DFT results

DFT-r2SCAN gives Mo at the Σ9 (221)[1-10] symmetric tilt grain boundary in fcc Rh (substituting for Rh, 4.62 solute atoms per nm²) a d_min(Mo-Rh) of 2.63 angstrom, a minimum Mo-Mo internuclear distance of 2.69 angstrom, a Bader charge on the molybdenum solute of 0.94 e and an expansion normal to the boundary relative to the clean boundary of 0.04 angstrom.